## monoclinic hafnium(IV) oxide [#14], S-Sr pair (S_O–Sr_Hf), charge 0, on the O site with 3 Hf at 2.04 to 2.14 Å
r2SCAN meta-GGA results
remark: such values missed their lab check, which had only other elements
initial-state shift in Hf 4f core-electron binding energy (ΔCEBE) from its perfect-crystal value, for a single atom 2.7 Å from the defect center: 0.31 eV
initial-state shift in Hf 4f core-electron binding energy (ΔCEBE) from its perfect-crystal value, for a single atom 2.9 Å from the defect center: 0.28 eV
initial-state shift in Hf 4f core-electron binding energy (ΔCEBE) from its perfect-crystal value, for a single atom 3.1 Å from the defect center: -0.13 eV